Computed values

r²SCAN+rVV10 gives the band of the bend of OH bonded to Si (the highest in wavenumber of 3 such; one mode per cell) at the reacting site before the step O-H* + O-Hf(OH)3* → (O)2Hf(OH)2* + H2O (earlier: HfCl4 binds at O-H and loses Cl as HCl, then H2O replaces the grafted group's Cl with OH, releasing HCl (three times)) on a-SiO2 terminated by OH at an areal density of 4.1 nm⁻² (1.5 nm² surface cell) (remark: such values missed their lab check in r2SCAN+rVV10; one small patch, and a learned potential made the glass) a harmonic vibrational wavenumber ν̃ of 1128 cm-1 and a harmonic frequency with H replaced by D of 822 cm-1.